Calculated properties

Formula  Space group  System  Functional  Remark  Vertical emission energy if radiative (hole capture at charge -1) [eV]
bixbyite indium sesquioxide  No. 206  N atom occupying an O lattice site, total spin moment of 1 μB in the 0 charge state and 0 μB in the -1 charge state  r2SCAN meta-GGA  the host also self-traps holes; such energies were too low in their lab check  0.54